Computed values

At the PBE+D4 level, MgCdZn2O4 (Amm2) (+0.75% uniaxial strain along [010]) shows a CBM effective mass of 0.17 m_e.
According to GW (G0W0 from PBE), 2H-SiC (P6$_3$mc) (under biaxial strain of +1.5% in the (0001) plane) has a calculated lowest direct bandgap of 4.744 eV. When unstrained SiC (cubic, F-43m) is measured, the smallest direct gap is 6.0 eV (300 K).
According to rVV10, GaInNAs (R3m) (pressure: 4 GPa) has a density of electronic states g(E) within roughly 0.2 eV on either side of the Fermi level of 0.246 states/eV per atom.
At the GFN1-xTB (tight binding) level, Ag2I3 (R-3c) (remark: without LO-TO splitting) shows a maximum zone-center phonon frequency (no LO-TO splitting) of 148 cm-1.
At the PBE level, MnWSb$_2$ (P$\bar{3}$m1) (remark: doubtful: the k-mesh, or the interpolation on it, may be too coarse) shows a N(E$_F$) of 0.808 states/eV per atom, an avg. Fermi velocity v$_F$ of 3.450 10⁵ m/s and a spin polarization P close to the Fermi level of -2.86 %.
According to PBE, LuFeSn$_3$Ge (Cmmm) has a net magnetic moment μ of 0.0 Bohr magnetons per atom.
At the LDA level, RuCo$_2$Si$_6$ (P$\bar{3}$m1) (under biaxial strain of +2% in the (11$\bar{2}$0) plane) shows an atomic volume of 13 Å³ per atom.
At the PET-OMat-S (machine-learned potential) level, HgZn$_2$SeTe$_2$ (P3m1) (under biaxial strain of -2.4% in the (0001) plane) shows an atomic volume of 29 Å³ per atom.